DFT results

Compound, Space group, Functional, Theoretical onset energy in excess of the band gap Eg [eV], Lowest photon energy with direct absorption coefficient α_dir ≥ 10 μm⁻¹ [eV], α_dir(589 nm) [per μm], Theoretical maximum power conversion efficiency of a 0.5 μm thick solar cell from direct absorption [%]
Cs2GeP2, Ibam, r2SCAN+rVV10 shifted to the HSE06 gap, 0.51, 2.61, 0.00, 10.6
AuLuPbS3, #63, r2SCAN shifted to the HSE06 gap + SOC, 0.53, 2.37, 2.0, 15.9
AgBiSnTe3, P21/m, r2SCAN shifted to the HSE06 gap + SOC, 0.23, 0.91, 72, 17.1
HgK2CsF6, #14, r2SCAN shifted to the HSE06 gap, 0.00, 2.23, 0.00, 14.0